## V_O with added F near the a-HfO2/a-InGaZnO4 interface, 1.1 Å into the a-HfO2 from interface 1
HSE06 results
remark: one site in one model; a nearby site is lower; a lower state of another sort isn't counted; a lower structure may be missing; includes a wider rearrangement of the stack; not checked against measurements
fluorine binding energy with respect to interstitial F 5.5 Å into amorphous HfO2 (positive = bound), Fermi level at the valence-band maximum of amorphous InGaZnO4: -0.63 eV
Eb(F) referenced to F interstitial 5.5 Å inside a-HfO2, bound > 0, EF = midgap of a-InGaZnO4: 1.99 eV
binding energy versus interstitial F 5.5 Å into amorphous HfO2, positive if bound, n-type limit with EF at the a-InGaZnO4 CBM: 3.09 eV